Crystal; Symmetry; System; Method; Remark; Result; lab value
alpha-TiCl3; R-3; -; DFT (LDA); -; magnetic moment 0.2 μB per atom; -
TiMoS2Se2; P3m1; Sb substituting for Se (next to 3 Ti), 1 in 8; DFT (LDA); -; density of states within about 0.4 eV of the Fermi level 0.345 states/eV per atom; -
B1 BaS; -; (110) slab, 13.7 Å thin film; DFT-r2SCAN; -; ionization energy 4.0 eV; BaS (cubic, Fm-3m): ionisation energy = 4.9 eV (298 K, photoelectric threshold)
tetragonal ordered Mg0.8Cd0.2S; I-4m2; (100) slab, 8.1 Å thin film; HSE03; -; calculated smallest direct gap 3.461 eV; -
monoclinic Ni3FeB4; Pm; -; DFT-PBEsol; -; "mean distance from Fe to its 7 nearest neighbours 2.101 Å; mean distance from Ni to its 7 nearest neighbours 2.134 Å"; -
hcp Hf; -; (10-10) slab, 5.5 Å thin film; DFT-PBEsol; -; "mean distance to the nearest neighbour 2.974 Å; distance between the film's outermost nuclei 3.350 Å; shortest distance between two atoms 2.974 Å"; -
monoclinic ordered Sn0.2Si0.3Ge0.5; Cm; Al-on-Sn substitution (site 2 of 2), site fraction 1/6; DFT-PBE; doubtful; substitution energy -0.1 eV; -
rhombohedral ordered Ge0.2Si0.8; R3m; neutral Si vacancy (site 5 of 8), 30-atom supercell; DFT-PBEsol; -; "mean outward shift of the defect site's first shell of neighbours -0.341 Å; largest shift of a host atom 0.616 Å"; -